Computed values

r²SCAN-L gives YRh2B2C in I4/mmm a density of electronic states g(E) within roughly 0.2 eV on either side of the Fermi level of 0.346 states/eV per atom.
r²SCAN gives GaInCu2Ti2 in P-6m2, #187 (on the lattice of Ti2Pd2InGa) a density of electronic states g(E) within roughly 0.2 eV on either side of the Fermi level of 0.814 states/eV per atom, a free-carrier plasma energy averaged over all directions of 3.940 eV, a ħω_p,ab of 2.316 eV, an unscreened plasma frequency along c of 5.987 eV, a mean ρ_0 × λ over crystal directions of 11.44 10⁻¹⁶ Ω m² and a basal-plane ρλ of 29.74 10⁻¹⁶ Ω m².
r²SCAN+D3(BJ)-ATM predicts that Zr2V in P6/mmm, #191 has a density of electronic states g(E) within roughly 0.2 eV on either side of the Fermi level of 0.742 states/eV per atom, a ⟨v_F⟩ of 3.254 10⁵ m/s, a spin polarisation near the Fermi level of 40.28 % and a largest atomic spin magnetic moment of 2.015 Bohr magnetons.
r²SCAN gives kotulskite (PdTe) in P63/mmc, #194 (-2.25% uniaxial strain along [0001]) a density of electronic states g(E) within roughly 0.2 eV on either side of the Fermi level of 0.507 states/eV per atom, a ⟨v_F⟩ of 5.904 10⁵ m/s, a strain energy per atom of 3.503 meV atom⁻¹ and a longitudinal stress in uniaxial tension (+) or compression (−) of -2.428 GPa.
r²SCAN gives TaVGa2 in Amm2 (-0.8% biaxial strain in the (001) plane) a density of electronic states g(E) within roughly 0.2 eV on either side of the Fermi level of 0.308 states/eV per atom and a ⟨v_F⟩ of 3.772 10⁵ m/s.
HSEsol predicts that SnAu4Sc in P6/mmm, #191 (remark: doubtful: the k-mesh, or the interpolation on it, may be too coarse) has a density of electronic states g(E) within roughly 0.2 eV on either side of the Fermi level of 0.347 states/eV per atom.
r²SCAN-L predicts that A15 Zr3Sn in Pm-3n has a density of electronic states g(E) within roughly 0.2 eV on either side of the Fermi level of 1.399 states/eV per atom.
r²SCAN+rVV10 predicts that PdAu5 in P4/mmm, #123 has a density of electronic states g(E) within roughly 0.2 eV on either side of the Fermi level of 0.307 states/eV per atom.
r²SCAN predicts that PtRuMo4Nb2 in Pmmm, #47 has a density of electronic states g(E) within roughly 0.2 eV on either side of the Fermi level of 0.991 states/eV per atom.
r²SCAN gives PdNbGe in P-62m, #189 a density of electronic states g(E) within roughly 0.2 eV on either side of the Fermi level of 0.826 states/eV per atom.
GGA-PBEsol gives Sn2ZnCoO6 in R3, #146 a density of electronic states g(E) within roughly 0.2 eV on either side of the Fermi level of 0.289 states/eV per atom, a spin polarisation near the Fermi level of -97.33 % and a largest atomic spin magnetic moment of 2.526 Bohr magnetons.
HSE12s+SOC predicts that Au2GeSe3 in Imm2 has a density of electronic states g(E) within roughly 0.2 eV on either side of the Fermi level of 0.124 states/eV per atom.
DFT-LDA gives Pd2YB2C in I4/mmm, #139 a density of electronic states g(E) within roughly 0.2 eV on either side of the Fermi level of 0.469 states/eV per atom.
AM05 gives CuIrMg4 in I422, #97 a density of electronic states g(E) within roughly 0.2 eV on either side of the Fermi level of 0.233 states/eV per atom.
HSE predicts that HgZnPd4Ca4 in C2/m, #12 has a density of electronic states g(E) within roughly 0.2 eV on either side of the Fermi level of 0.333 states/eV per atom.
r²SCAN gives MnP-type NiSi in Pnma (+4.5% biaxial strain in the (001) plane, other dimensions held) a density of electronic states g(E) within roughly 0.2 eV on either side of the Fermi level of 0.258 states/eV per atom, a strain energy per atom of 58.26 meV atom⁻¹ and a ⟨σ_∥⟩ (tension positive) of 15.60 GPa.
HISS gives Al2Hf3B4 in R32, #155 a density of electronic states g(E) within roughly 0.2 eV on either side of the Fermi level of 0.107 states/eV per atom.
r²SCAN+SOC gives InZnSr4 in P4/mmm, #123 a density of electronic states g(E) within roughly 0.2 eV on either side of the Fermi level of 0.766 states/eV per atom.
DFT-LDA predicts that In2ScY2 in Immm, #71 has a density of electronic states g(E) within roughly 0.2 eV on either side of the Fermi level of 1.109 states/eV per atom.
MS1 gives WHf2Sb in P4/mmm, #123 a density of electronic states g(E) within roughly 0.2 eV on either side of the Fermi level of 0.681 states/eV per atom and a ⟨v_F⟩ of 4.403 10⁵ m/s.
LDA (VWN) predicts that Cr3Si-type SnMo3 (-2% biaxial strain in the (001) plane) has a density of electronic states g(E) within roughly 0.2 eV on either side of the Fermi level of 0.599 states/eV per atom.
BLYP gives Au2HfSc2 in P-3m1, #164 a density of electronic states g(E) within roughly 0.2 eV on either side of the Fermi level of 1.313 states/eV per atom.
LDA (VWN) predicts that AlCu2Pt in P2/m, #10 has a density of electronic states g(E) within roughly 0.2 eV on either side of the Fermi level of 0.341 states/eV per atom and a ⟨v_F⟩ of 6.509 10⁵ m/s.
GGA-PBEsol predicts that ZrTiZn in I4mm has a density of electronic states g(E) within roughly 0.2 eV on either side of the Fermi level of 1.122 states/eV per atom, a ⟨v_F⟩ of 2.754 10⁵ m/s, a G_H of 41.20 GPa, a Young's modulus E in the Hill approximation of 110.1 GPa, an elastic modulus C11 of 149.7 GPa and an elastic modulus C12 of 87.07 GPa.
GGA-PBEsol gives ZrHfZn4 in F-43m a density of electronic states g(E) within roughly 0.2 eV on either side of the Fermi level of 1.194 states/eV per atom, a G_H of 62.33 GPa, a Young's modulus E in the Hill approximation of 159.6 GPa, an elastic modulus C11 of 203.2 GPa, an elastic modulus C12 of 80.33 GPa and an elastic modulus C44 of 62.93 GPa.
GGA-PBEsol predicts that MoW2Al3 in P2/m, #10 has a density of electronic states g(E) within roughly 0.2 eV on either side of the Fermi level of 0.588 states/eV per atom, a G_H of 65.27 GPa, a Young's modulus E in the Hill approximation of 174.7 GPa, a Poisson's ratio (Hill) of 0.338, a longitudinal acoustic velocity (polycrystalline average) of 5.208 km s⁻¹ and a S-wave velocity of the polycrystalline material of 2.575 km s⁻¹.
rev-vdW-DF2 gives ZrS in P4/nmm (-0.8% biaxial strain in the (110) plane) a density of electronic states g(E) within roughly 0.2 eV on either side of the Fermi level of 0.665 states/eV per atom, a strain energy per atom of 2.409 meV atom⁻¹ and a ⟨σ_∥⟩ (tension positive) of -2.806 GPa.
GGA-PBEsol predicts that GaSr3O in Pm-3m, #221 has a density of electronic states g(E) within roughly 0.2 eV on either side of the Fermi level of 1.024 states/eV per atom, a G_H of 20.24 GPa, a Young's modulus E in the Hill approximation of 52.45 GPa, an elastic modulus C11 of 57.08 GPa, an elastic modulus C12 of 35.68 GPa and an elastic modulus C44 of 30.97 GPa.
r²SCAN gives cubic perovskite PbBaO3 a density of electronic states g(E) within roughly 0.2 eV on either side of the Fermi level of 0.201 states/eV per atom.
vdW-DF-C09 gives SnZn3Ba2 in Pmm2, #25 a density of electronic states g(E) within roughly 0.2 eV on either side of the Fermi level of 0.663 states/eV per atom.
LDA (VWN) predicts that Ir3Cu3V2 in P-6m2, #187 has a density of electronic states g(E) within roughly 0.2 eV on either side of the Fermi level of 0.698 states/eV per atom.
GGA-PBEsol gives HgIn4SeTe2 in P2/m, #10 (at 1 GPa) a density of electronic states g(E) within roughly 0.2 eV on either side of the Fermi level of 0.393 states/eV per atom.